According to optB88-vdW//rev-vdW-DF2, PH2 on the (110) surface of molybdenum (remark: the same calculation in rev-vdW-DF2 missed its lab check) has a ΔE_f [PH3(g)/H2(g) reference] of -1.93 eV.